Relaxed structures from a DFT study of these cases:
- SiH3(NSi2H6) adsorbed on a full inhibitor layer of butanethiol (bound by BuSH → C4H9S* + ½ H2; 6.1 per nm²) on bare W(110)
- the reaction SiH3(NSi2H6) → SiH2(NSi2H6)* + H* at a full inhibitor layer of butanethiol (bound by BuSH → C4H9S* + ½ H2; 6.1 per nm²) on bare W(110)
- the reaction SiH3(NSi2H6) → SiH3* + NSi2H6* at a full inhibitor layer of butanethiol (bound by BuSH → C4H9S* + ½ H2; 6.1 per nm²) on bare W(110)
- the reaction [C4H9S]* + SiH3(NSi2H6) → NSi2H6* + [C4H9S]SiH3 at a full inhibitor layer of butanethiol (bound by BuSH → C4H9S* + ½ H2; 6.1 per nm²) on bare W(110)
- SiH3(NSi2H6) adsorbed on a full inhibitor layer of butanethiol (bound by BuSH → C4H9S* + ½ H2; 6.1 per nm²), less one molecule per cell, on bare W(110)
- the reaction SiH3(NSi2H6) → SiH2(NSi2H6)* + H* at a full inhibitor layer of butanethiol (bound by BuSH → C4H9S* + ½ H2; 6.1 per nm²), less one molecule per cell, on bare W(110)
- the reaction SiH3(NSi2H6) → SiH3* + NSi2H6* at a full inhibitor layer of butanethiol (bound by BuSH → C4H9S* + ½ H2; 6.1 per nm²), less one molecule per cell, on bare W(110)
- the reaction [C4H9S]* + SiH3(NSi2H6) → NSi2H6* + [C4H9S]SiH3 at a full inhibitor layer of butanethiol (bound by BuSH → C4H9S* + ½ H2; 6.1 per nm²), less one molecule per cell, on bare W(110)

They can include metastable forms and reference structures, such as a clean host or a free molecule. Learned potentials proposed many of the starting structures, and made any amorphous part.

A slab (C32H81NS8Si3W84), relaxed in r2SCAN+rVV10 with the first 42 atoms held:
209
Lattice="12.9382 0 0 -5.9863 11.47 0 0 0 30" pbc="T T F"
W 3.862 0.273 6
W 11.586 0.819 6
W 6.373 1.365 6
W 1.159 1.912 6
W 8.883 2.458 6
W 3.669 3.004 6
W -1.545 3.55 6
W 6.179 4.096 6
W 0.965 4.643 6
W 8.69 5.189 6
W 3.476 5.735 6
W -1.738 6.281 6
W 5.986 6.827 6
W 0.772 7.374 6
W 8.497 7.92 6
W 3.283 8.466 6
W -1.931 9.012 6
W 5.793 9.558 6
W 0.579 10.104 6
W -4.635 10.651 6
W 3.09 11.197 6
W 0 0 8.235
W 7.724 0.546 8.235
W 2.51 1.092 8.235
W 10.235 1.639 8.235
W 5.021 2.185 8.235
W -0.193 2.731 8.235
W 7.531 3.277 8.235
W 2.317 3.823 8.235
W 10.042 4.37 8.235
W 4.828 4.916 8.235
W -0.386 5.462 8.235
W 7.338 6.008 8.235
W 2.124 6.554 8.235
W -3.09 7.101 8.235
W 4.635 7.647 8.235
W -0.579 8.193 8.235
W 7.145 8.739 8.235
W 1.931 9.285 8.235
W -3.283 9.832 8.235
W 4.441 10.378 8.235
W -0.772 10.924 8.235
W 8.868 2.471 10.441
W 3.865 0.274 10.468
W 11.575 0.816 10.485
W 6.377 1.364 10.457
W 1.154 1.893 10.492
W 3.661 3 10.477
W -1.53 3.557 10.485
W 6.171 4.096 10.459
W 0.956 4.64 10.495
W 8.7 5.182 10.455
W 3.495 5.733 10.47
W -1.745 6.284 10.466
W 5.996 6.826 10.459
W 0.761 7.367 10.455
W 8.492 7.923 10.463
W 3.279 8.464 10.471
W -1.931 9.011 10.459
W 5.797 9.564 10.515
W 0.562 10.121 10.45
W -4.628 10.645 10.467
W 3.098 11.201 10.466
W 2.528 1.088 12.645
W 10.222 1.633 12.62
W 5.032 2.176 12.646
W 4.839 4.895 12.629
W 7.344 5.984 12.609
W -0.582 8.159 12.623
W 1.907 9.295 12.622
W -3.269 9.829 12.627
W 7.733 0.585 12.661
W -0.191 2.732 12.694
W 7.55 3.28 12.666
W 2.338 3.782 12.683
W 10.04 4.381 12.66
W 2.125 6.523 12.665
W -3.087 7.102 12.66
W 7.179 8.701 12.662
W 4.351 10.342 12.74
W -0.758 10.957 12.682
W 0.045 0.006 12.779
W -0.388 5.433 12.755
W 4.648 7.607 12.759
H 5.496 9.166 13.61
H 0.287 9.346 13.705
S 11.191 0.402 14.417
H 1.923 6.526 14.45
S 4.042 3.452 14.507
S 6.352 7.072 14.517
Si 2.864 8.054 14.507
S -4.216 11.096 14.518
S -1.605 7.169 14.619
S 8.929 3.486 14.687
S 0.254 4.06 14.703
S 0.674 11.331 14.739
H -1.95 9.354 15.621
H 5.96 1.99 15.672
H 6.681 9.19 15.712
H 3.167 1.136 15.808
H 5.871 4.28 15.841
H 7.806 5.358 15.769
H 4.498 5.405 15.872
H 8.043 8.062 15.915
C 6.953 8.155 15.933
C 2.202 0.666 16.016
H 1.436 1.446 16.037
H -1.792 3.699 16.001
C 4.789 4.358 15.976
C 8.684 4.766 16.025
H 9.556 5.423 15.996
C -1.464 8.446 15.986
C 10.862 0.92 16.147
C 6.527 1.141 16.051
H -0.394 8.648 16.072
H 9.77 0.931 16.181
H 7.555 1.478 16.209
H 11.201 1.949 16.17
C -0.832 4.17 16.207
H -1.01 5.242 16.298
N 2.686 8.015 16.254
H 2.406 5.37 16.395
H 2.901 10.625 16.533
H 0.441 6.667 16.821
Si 1.912 6.629 16.963
H 5.292 10.519 17.135
C 6.325 7.639 17.213
H 5.24 7.782 17.167
C 11.458 0.118 17.277
H 12.543 0.256 17.306
C 5.955 0.523 17.323
H 4.866 0.635 17.341
H 3.22 3.693 17.284
C 4.314 3.755 17.282
H 6.479 6.557 17.27
H -1.895 6.821 17.325
C -2.05 7.905 17.281
H -3.136 8.05 17.285
Si 2.74 9.382 17.307
H -4.618 10.602 17.276
H -2.873 10.641 17.251
H 0.152 10.914 17.311
C -3.759 11.282 17.27
H -0.137 2.539 17.442
H 4.675 2.728 17.366
H 9.309 3.275 17.448
H 7.584 3.536 17.399
C -0.124 3.634 17.437
H 0.935 3.915 17.401
C 8.545 4.06 17.363
H 1.5 9.453 18.12
H 3.846 9.246 18.292
H 4.441 5.603 18.372
H 2.202 6.667 18.431
H 6.726 9.379 18.413
H 9.748 0.406 18.54
C 2.216 0.652 18.546
H 7.658 0.997 18.53
H 3.059 1.352 18.537
C 4.78 4.567 18.485
H 5.875 4.609 18.489
H 9.64 5.504 18.512
H 7.925 5.795 18.477
H 7.972 8.157 18.493
H -0.36 8.311 18.533
C 6.886 8.299 18.468
C -1.435 8.519 18.535
H -1.525 9.609 18.498
C 10.827 0.597 18.586
C 6.568 1.104 18.593
H 1.317 1.278 18.551
H 10.929 1.686 18.643
H 6.384 2.182 18.638
C 8.67 5.001 18.556
H -1.804 3.924 18.75
C -0.737 4.163 18.731
H -0.671 5.257 18.724
C 6.267 7.754 19.749
H 5.181 7.881 19.743
H 3.186 3.991 19.828
C 4.278 4.01 19.808
C -2.054 7.987 19.821
H -4.532 10.535 19.815
C -3.726 11.273 19.809
C 5.415 11.437 19.845
H 12.477 0.137 19.917
C 6.058 0.443 19.864
C 8.517 4.286 19.892
H 6.47 6.687 19.865
H -1.906 6.908 19.91
H -3.13 8.174 19.852
H 5.245 10.359 19.862
H -2.788 10.723 19.885
H 0.269 10.838 19.853
H 4.98 0.579 19.972
H -0.157 2.529 20.037
H 4.627 2.986 19.968
H 9.239 3.469 19.988
C -0.067 3.616 19.982
H 7.52 3.849 19.997
H 0.998 3.859 19.993
H 6.661 8.266 20.63
H 2.16 0.418 20.706
H 10.937 0.391 20.738
H 4.617 4.615 20.652
H 8.672 4.968 20.731
H -1.61 8.457 20.701
H 6.535 0.865 20.752
H -0.513 4.032 20.888

A slab (C32H81NS8Si3W84), relaxed in r2SCAN+rVV10 with the first 42 atoms held:
209
Lattice="12.9382 0 0 -5.9863 11.47 0 0 0 30" pbc="T T F"
W 3.862 0.273 6
W 11.586 0.819 6
W 6.373 1.365 6
W 1.159 1.912 6
W 8.883 2.458 6
W 3.669 3.004 6
W -1.545 3.55 6
W 6.179 4.096 6
W 0.965 4.643 6
W 8.69 5.189 6
W 3.476 5.735 6
W -1.738 6.281 6
W 5.986 6.827 6
W 0.772 7.374 6
W 8.497 7.92 6
W 3.283 8.466 6
W -1.931 9.012 6
W 5.793 9.558 6
W 0.579 10.104 6
W -4.635 10.651 6
W 3.09 11.197 6
W 0 0 8.235
W 7.724 0.546 8.235
W 2.51 1.092 8.235
W 10.235 1.639 8.235
W 5.021 2.185 8.235
W -0.193 2.731 8.235
W 7.531 3.277 8.235
W 2.317 3.823 8.235
W 10.042 4.37 8.235
W 4.828 4.916 8.235
W -0.386 5.462 8.235
W 7.338 6.008 8.235
W 2.124 6.554 8.235
W -3.09 7.101 8.235
W 4.635 7.647 8.235
W -0.579 8.193 8.235
W 7.145 8.739 8.235
W 1.931 9.285 8.235
W -3.283 9.832 8.235
W 4.441 10.378 8.235
W -0.772 10.924 8.235
W 6.377 1.358 10.445
W 8.863 2.478 10.431
W 6.176 4.083 10.448
W 5.78 9.57 10.447
W -4.607 10.636 10.438
W 3.858 0.262 10.462
W 11.58 0.825 10.463
W 1.151 1.914 10.458
W 3.672 3.005 10.474
W -1.541 3.561 10.482
W 0.972 4.644 10.517
W 8.698 5.213 10.5
W 3.476 5.751 10.504
W -1.734 6.285 10.46
W 5.992 6.805 10.461
W 0.786 7.374 10.497
W 8.496 7.924 10.469
W 3.271 8.471 10.482
W -1.944 8.981 10.48
W 0.55 10.087 10.461
W 3.078 11.197 10.478
W 7.719 0.565 12.612
W 10.153 1.675 12.618
W 5.02 2.156 12.645
W 2.301 3.769 12.629
W 7.306 5.972 12.64
W 4.702 7.679 12.639
W 7.17 8.771 12.61
W -0.773 10.9 12.614
W -5.91 11.442 12.582
W 2.532 1.074 12.66
W -0.211 2.678 12.722
W 7.558 3.223 12.68
W 10.036 4.384 12.658
W 4.82 4.862 12.72
W -0.38 5.408 12.686
W -0.624 8.12 12.679
W 1.891 9.303 12.734
W -3.251 9.878 12.699
W 4.495 10.469 12.708
W -3.086 7.109 12.825
W 2.176 6.541 12.863
H 6.547 4.63 13.715
H 1.007 7.991 13.727
S 11.663 0.888 14.305
S 8.007 7.496 14.43
H 5.025 7.753 14.442
S 0.476 4.092 14.546
Si 3.53 8.933 14.471
H 4.424 10.258 14.529
S 0.8 10.723 14.484
S 4.228 3.264 14.636
S 9.061 3.27 14.63
Si 4.276 6.137 14.717
S -1.48 7.034 14.719
S -3.611 11.212 14.746
N 2.605 6.392 14.977
H 8.376 0.633 15.702
H 4.051 1.086 15.849
C 7.389 0.237 15.946
H -1.371 3.281 15.886
H 6.696 1.078 15.965
H 6.021 4.237 16.033
H 8.07 5.015 15.994
H 5.002 6.226 16.017
H 3.55 8.824 15.953
H -2.408 8.861 16.039
H -0.643 8.863 16.04
H -1.551 10.837 15.998
C 3.636 0.103 16.068
H 10.262 0.261 16.136
C 11.322 0.517 16.109
C -0.443 3.796 16.143
C 8.94 4.373 16.137
H 9.841 4.991 16.143
C 5.26 3.474 16.203
C 8.265 7.77 16.248
C -1.527 8.236 16.158
H 5.919 9.934 16.188
H -4.444 8.838 16.29
H -5.686 11.062 16.256
H 5.758 2.516 16.353
H -0.689 4.798 16.497
Si 1.953 6.784 16.495
H 9.163 7.2 16.46
H 1.152 8.031 16.467
H 11.471 1.456 16.636
C 6.236 10.889 16.622
H 0.626 2.033 16.695
C 0.443 3.032 17.106
H 1.421 3.522 17.146
H 1.101 5.713 17.061
H 6.87 6.374 17.134
H 6.286 8.023 17.102
H 3.775 4.706 17.152
C 7.184 7.416 17.246
H 2.153 10.143 17.221
C 1.366 10.904 17.23
H 9.634 2.739 17.334
H 7.894 2.93 17.326
H 0.418 10.359 17.289
C 2.939 0.073 17.418
H 2.126 0.806 17.425
C 8.834 3.49 17.366
C 4.342 3.794 17.363
H 3.596 2.997 17.461
H -2.313 6.754 17.526
H -0.576 6.872 17.503
H 3.031 6.996 17.513
C -1.487 7.473 17.47
H -3.527 10.566 17.562
C 6.242 10.815 18.147
H 4.413 9.661 18.335
H 8.43 0.89 18.388
H 6.932 10.027 18.45
C 7.5 0.32 18.462
H 12.644 0.274 18.547
H 6.697 1.065 18.465
H 4.315 1.342 18.475
H -1.124 2.491 18.501
C -0.119 2.931 18.527
H 5.824 4.777 18.549
C 3.872 0.349 18.59
H -0.678 9.069 18.64
H -1.282 11.113 18.564
H 4.197 11.393 18.578
C 5.093 3.972 18.675
C 8.922 4.252 18.681
H 9.841 4.851 18.687
H -0.797 4.984 18.749
H 8.091 4.959 18.742
C 7.76 7.631 18.651
C -1.526 8.38 18.693
H 8.175 8.642 18.718
H -2.429 8.996 18.658
H 8.614 6.964 18.788
C 4.875 10.558 18.76
H 5.675 3.069 18.895
H 0.502 2.231 19.095
C -0.172 4.258 19.27
H 0.826 4.694 19.363
H 3.609 5.213 19.646
H 5.881 8.069 19.644
C 4.161 4.289 19.837
H 6.38 6.387 19.776
C 6.747 7.415 19.765
H 2.251 10.216 19.759
H 4.941 10.423 19.842
C 1.492 11.002 19.764
C 3.162 0.256 19.934
H 9.71 2.612 19.869
C 8.898 3.344 19.904
H 0.523 10.522 19.92
H 2.34 0.975 19.994
H 7.958 2.791 19.964
H 3.43 3.488 19.977
C -1.47 7.619 20.01
H -2.292 6.903 20.091
H -0.537 7.058 20.1
H -3.252 10.73 20.083
H -0.583 4.132 20.274
H 7.671 0.178 20.624
H 7.19 7.619 20.742
H 3.842 0.457 20.764
H 9.007 3.919 20.826
H 4.708 4.41 20.774
H -1.535 8.299 20.863

A slab (C32H81NS8Si3W84), relaxed in r2SCAN+rVV10 with the first 42 atoms held:
209
Lattice="12.9382 0 0 -5.9863 11.47 0 0 0 30" pbc="T T F"
W 3.862 0.273 6
W 11.586 0.819 6
W 6.373 1.365 6
W 1.159 1.912 6
W 8.883 2.458 6
W 3.669 3.004 6
W -1.545 3.55 6
W 6.179 4.096 6
W 0.965 4.643 6
W 8.69 5.189 6
W 3.476 5.735 6
W -1.738 6.281 6
W 5.986 6.827 6
W 0.772 7.374 6
W 8.497 7.92 6
W 3.283 8.466 6
W -1.931 9.012 6
W 5.793 9.558 6
W 0.579 10.104 6
W -4.635 10.651 6
W 3.09 11.197 6
W 0 0 8.235
W 7.724 0.546 8.235
W 2.51 1.092 8.235
W 10.235 1.639 8.235
W 5.021 2.185 8.235
W -0.193 2.731 8.235
W 7.531 3.277 8.235
W 2.317 3.823 8.235
W 10.042 4.37 8.235
W 4.828 4.916 8.235
W -0.386 5.462 8.235
W 7.338 6.008 8.235
W 2.124 6.554 8.235
W -3.09 7.101 8.235
W 4.635 7.647 8.235
W -0.579 8.193 8.235
W 7.145 8.739 8.235
W 1.931 9.285 8.235
W -3.283 9.832 8.235
W 4.441 10.378 8.235
W -0.772 10.924 8.235
W 8.892 2.446 10.442
W 3.478 5.742 10.445
W 0.729 7.397 10.416
W 3.869 0.292 10.466
W 11.587 0.815 10.477
W 6.368 1.383 10.49
W 1.167 1.896 10.487
W 3.672 3.019 10.493
W -1.529 3.555 10.46
W 6.173 4.078 10.492
W 0.956 4.636 10.473
W 8.688 5.182 10.472
W -1.754 6.29 10.453
W 5.982 6.811 10.509
W 8.482 7.915 10.461
W 3.283 8.46 10.453
W -1.941 9.012 10.464
W 5.791 9.555 10.506
W 0.591 10.119 10.464
W -4.627 10.646 10.465
W 3.105 11.179 10.466
W 2.068 6.579 12.47
W 10.307 1.623 12.643
W -0.167 2.735 12.64
W 10.102 4.388 12.632
W -0.572 8.173 12.634
W 7.159 8.729 12.64
W -3.315 9.806 12.625
W -0.797 10.882 12.634
W 7.8 0.501 12.673
W 2.55 1.15 12.652
W 7.624 3.313 12.728
W 2.339 3.807 12.71
W 4.869 4.838 12.722
W -0.366 5.43 12.704
W 7.38 6.043 12.685
W -3.074 7.09 12.684
W 1.908 9.249 12.702
W 4.393 10.27 12.654
W 4.627 7.629 12.802
W -5.976 11.46 12.815
W 4.956 2.111 12.873
H 7.278 1.886 13.768
S 3.348 6.087 14.306
H 8.195 0.365 14.418
H -0.983 10.601 14.445
S 11.154 0.227 14.454
H 5.196 4.877 14.52
S 6.421 7.405 14.531
S -4.218 11.222 14.483
S 0.495 4.083 14.562
S -1.62 7.17 14.641
Si 0.659 10.984 14.641
S 9.275 3.464 14.67
Si 6.185 3.652 14.702
N 5.185 2.266 14.927
S 1.394 9.003 15.205
H 8.254 5.348 15.829
H -1.432 9.259 15.93
H 6.686 9.328 15.928
H 6.577 0.159 15.983
H 6.583 4.158 16.049
H 10.006 5.311 16.022
H -1.329 3.72 16.099
C 9.103 4.7 16.056
C 3.025 6.183 16.122
H 7.992 8.137 16.141
C -1.929 8.304 16.104
C 6.909 8.273 16.096
H -3.006 8.47 16.096
H 3.63 9.121 16.062
C 1.529 0.397 16.228
C 10.896 0.843 16.2
H 9.845 1.145 16.189
H 11.489 1.759 16.217
C -0.346 4.173 16.23
H 1.944 6.037 16.206
H 0.473 0.653 16.25
H 2.103 1.318 16.263
H -0.49 5.249 16.348
H 2.787 10.639 16.288
Si 4.684 1.72 16.437
H 3.264 7.218 16.351
C 2.687 9.558 16.402
H 4.377 0.273 16.488
H 3.544 4.206 16.715
H 4.88 5.33 16.756
H 3.442 2.402 16.883
C 3.815 5.229 16.973
H -3.026 10.569 17.145
H -4.657 9.963 17.157
H 8.158 3.21 17.288
H 1.489 3.836 17.309
H 6.309 6.622 17.319
C 6.22 7.713 17.325
H 5.148 7.939 17.282
C -4.065 10.865 17.294
H 0.357 2.512 17.423
C 0.423 3.603 17.405
C 8.955 3.959 17.371
H -1.824 6.602 17.409
C -1.465 7.637 17.385
H -0.369 7.582 17.387
H 4.596 10.543 17.396
H 6.255 11.071 17.36
C 5.226 11.43 17.391
H 5.688 2.038 17.496
H 9.876 3.398 17.577
H 0.327 10.006 17.683
H 2.035 8.111 17.849
C 2.302 9.173 17.827
H 7.885 0.508 17.933
H 7.701 5.389 18.36
C 1.148 9.989 18.408
C 8.653 4.88 18.547
C 3.58 5.483 18.459
H 3.182 9.276 18.476
H 9.989 1.214 18.638
H 9.413 5.669 18.603
C -1.952 8.34 18.649
C 6.809 8.255 18.624
H -3.047 8.378 18.631
H 6.76 9.346 18.617
C 10.983 0.761 18.678
H 11.689 1.598 18.706
H 2.802 1.768 18.712
C -0.11 4.179 18.718
H 0.041 5.264 18.711
H 2.51 5.405 18.682
H 3.861 6.514 18.694
H 7.873 7.996 18.659
H -1.616 9.381 18.652
C -4.244 11.347 18.739
H 0.765 0.357 18.849
H -1.197 4.034 18.76
C 1.521 11.414 18.79
H 3.817 0.385 19.125
H 5.437 4.566 19.099
H 6.639 0.488 19.166
C 2.821 0.821 19.25
H 4.054 3.489 19.174
C 4.37 4.52 19.336
H 0.766 9.473 19.294
H -4.268 10.46 19.381
H 2.286 11.422 19.57
H 7.828 3.336 19.823
H 1.619 3.719 19.949
C 8.585 4.125 19.867
H 6.163 6.644 19.93
C -1.487 7.639 19.919
C 6.12 7.734 19.876
H 5.067 8.026 19.898
H 4.427 10.564 19.946
H 0.355 2.499 20.016
C 0.537 3.575 19.957
H -1.867 6.615 19.966
H -0.395 7.582 19.958
C 5.123 11.406 19.951
H 9.543 3.649 20.095
H 6.128 10.996 20.073
H 2.68 1.039 20.31
H 4.249 4.751 20.397
H 8.334 4.786 20.7
H 10.889 0.542 20.832
H 6.591 8.133 20.777
H -1.826 8.163 20.815
H 0.144 4.03 20.869

A slab (C28H69NS7Si2W84), relaxed in r2SCAN+rVV10 with the first 42 atoms held:
191
Lattice="12.9382 0 0 -5.9863 11.47 0 0 0 30" pbc="T T F"
W 3.862 0.273 6
W 11.586 0.819 6
W 6.373 1.365 6
W 1.159 1.912 6
W 8.883 2.458 6
W 3.669 3.004 6
W -1.545 3.55 6
W 6.179 4.096 6
W 0.965 4.643 6
W 8.69 5.189 6
W 3.476 5.735 6
W -1.738 6.281 6
W 5.986 6.827 6
W 0.772 7.374 6
W 8.497 7.92 6
W 3.283 8.466 6
W -1.931 9.012 6
W 5.793 9.558 6
W 0.579 10.104 6
W -4.635 10.651 6
W 3.09 11.197 6
W 0 0 8.235
W 7.724 0.546 8.235
W 2.51 1.092 8.235
W 10.235 1.639 8.235
W 5.021 2.185 8.235
W -0.193 2.731 8.235
W 7.531 3.277 8.235
W 2.317 3.823 8.235
W 10.042 4.37 8.235
W 4.828 4.916 8.235
W -0.386 5.462 8.235
W 7.338 6.008 8.235
W 2.124 6.554 8.235
W -3.09 7.101 8.235
W 4.635 7.647 8.235
W -0.579 8.193 8.235
W 7.145 8.739 8.235
W 1.931 9.285 8.235
W -3.283 9.832 8.235
W 4.441 10.378 8.235
W -0.772 10.924 8.235
W 0.599 10.101 10.447
W 3.871 0.282 10.462
W 11.588 0.807 10.485
W 6.374 1.377 10.499
W 1.158 1.893 10.473
W 8.884 2.449 10.462
W 3.683 3.016 10.468
W -1.542 3.546 10.475
W 6.167 4.093 10.477
W 0.957 4.64 10.458
W 8.678 5.183 10.461
W 3.455 5.735 10.469
W -1.744 6.29 10.467
W 5.985 6.817 10.492
W 0.739 7.354 10.468
W 8.485 7.92 10.464
W 3.276 8.461 10.458
W -1.926 9.007 10.467
W 5.805 9.578 10.47
W -4.632 10.64 10.469
W 3.115 11.22 10.471
W 2.528 1.092 12.618
W -0.198 2.74 12.607
W 2.261 3.753 12.647
W 10.086 4.45 12.617
W 2.132 6.565 12.635
W 4.652 7.725 12.631
W -0.538 8.207 12.642
W 1.914 9.258 12.596
W -3.293 9.813 12.645
W 7.69 0.512 12.693
W 7.579 3.319 12.683
W 7.353 6.048 12.702
W -3.086 7.103 12.651
W 7.156 8.718 12.696
W 4.411 10.326 12.66
W -0.786 10.885 12.667
W 10.223 1.701 12.773
W 4.995 2.131 12.769
W 4.777 4.913 12.777
W -0.364 5.441 12.761
W -5.971 11.454 12.765
H 3.804 3.686 13.75
H 2.739 10.507 13.74
S 11.165 0.194 14.442
S 3.742 6.423 14.404
H 7.789 0.929 14.469
S 9.233 3.256 14.462
S -1.504 6.8 14.519
H -1.053 10.861 14.472
S -4.144 11.161 14.513
S 0.68 4.01 14.562
Si 6.008 3.761 14.652
Si 6.133 0.603 14.755
S 7.055 7.378 14.774
N 5.389 2.146 14.89
H -0.037 8.769 15.039
C -0.712 8.123 15.624
H -1.164 2.961 15.682
H 9.185 6.759 15.699
H -3.944 8.509 15.682
H 0.272 1.935 15.764
C -0.097 2.952 15.91
C 8.493 7.568 15.924
H 2.426 1.524 16.018
H 6.341 4.376 15.982
H -1.546 8.74 15.968
H 6.406 -0.001 16.105
H 3.594 0.201 16.053
H 9.526 0.173 16.122
C 2.53 0.439 16.093
H 8.553 4.784 16.118
C 10.608 0.025 16.187
C 9.181 3.895 16.208
C 3.959 6.51 16.231
H 3.868 4.362 16.28
H 0.785 6.763 16.316
H 4.497 9.36 16.295
H 5.014 6.774 16.353
H 10.199 4.208 16.46
H 3.336 7.349 16.548
H 11.055 0.87 16.717
C 0.04 7.446 16.745
H 7.661 2.498 16.798
H 6.051 10.003 16.783
C 4.972 10.179 16.843
C 3.61 5.209 16.928
H 2.53 5.148 17.088
H 1.512 8.971 17.109
H 0.755 0.055 17.225
C 8.602 2.9 17.191
H 9.279 2.05 17.308
C 0.201 3.5 17.291
H -0.044 4.568 17.317
H -0.657 6.828 17.326
H -4.056 10.224 17.272
C -4.158 11.316 17.298
C 8.061 7.512 17.375
H 1.274 3.423 17.492
H 7.401 6.65 17.537
H 7.469 8.398 17.626
C 0.724 8.451 17.668
H 0.006 9.225 17.96
H 4.49 0.338 18.146
H 4.488 2.905 18.148
H 5.428 5.24 18.056
H -3.138 6.476 18.088
H -2.967 8.218 18.08
H 11.293 2.814 18.165
C 4.364 5.059 18.248
C -3.673 7.409 18.307
C 4.512 10.209 18.303
H 3.432 10.396 18.329
H -0.294 1.723 18.413
C -0.574 2.783 18.394
H 7.607 4.331 18.449
C 2.363 0.375 18.629
H 2.278 1.467 18.638
C 8.344 3.527 18.558
H 1.999 6.991 18.645
H 4.376 8.066 18.589
H 4.98 11.066 18.805
C 4.186 3.679 18.86
H 9.262 4 18.929
C 1.297 7.785 18.912
H -2.086 10.351 18.948
C -2.181 11.44 18.913
H 4.045 5.83 18.959
H 3.141 3.501 19.125
H 5.909 8.756 19.11
C 4.833 8.934 19.068
H 6.939 2.01 19.202
H 1.717 0.01 19.434
H 0.5 7.329 19.506
H 1.824 8.497 19.55
C 7.849 2.496 19.564
H 8.599 1.716 19.721
C -0.328 3.405 19.762
H 4.783 3.559 19.766
H -0.629 4.456 19.769
C 8.881 7.457 19.779
H 4.143 0.365 19.873
H 0.732 3.365 20.026
H 8.173 6.66 20.022
H 8.403 8.409 20.026
H 4.462 8.982 20.094
H -3.187 7.344 20.428
H -0.887 2.891 20.546
H 7.627 2.948 20.532

A molecule (C4H12SSi), relaxed in r2SCAN+rVV10:
18
C4H12SSi
C 0.591 -0.443 2.188
C -0.266 -1.37 1.336
C 0.21 -1.487 -0.11
C 0.304 -0.166 -0.863
S -1.34 0.659 -0.926
H 0.278 -0.469 3.232
H 1.645 -0.732 2.15
H 0.514 0.593 1.853
H -1.303 -1.023 1.351
H -0.272 -2.372 1.774
H 1.209 -1.936 -0.127
H -0.449 -2.164 -0.66
H 0.64 -0.339 -1.886
H 1.01 0.51 -0.378
Si -0.784 2.377 -2.038
H -0.246 2.007 -3.373
H -2.006 3.198 -2.196
H 0.263 3.156 -1.328
